{"formula": "Mg_3/WC(0001)-W (clean surface, W-terminated)", "case": "energetically preferred flat adsorption geometry", "xc": "r2SCAN+rVV10", "shortest Mg-Mg distance within the cluster [Å]": 2.97, "shortest distance to a surface W atom [Å]": 2.92, "net Hirshfeld spin moment on the cluster [μB]": 0.5, "adhesion energy against the free cluster frozen in this shape (positive if bound) [eV]": 5.90}
{"formula": "a 5-atom Mg cluster on Si(111), with one CH3 on each top Si atom", "case": "lowest heaped or upright form", "xc": "r2SCAN+rVV10", "shortest Mg-Mg distance within the cluster [Å]": 2.96, "shortest distance to a surface H atom [Å]": 3.16, "net Bader charge on the cluster [e]": 0.13, "net Hirshfeld spin moment on the cluster [μB]": 0.0, "adhesion energy against the free cluster frozen in this shape (positive if bound) [eV]": 0.42}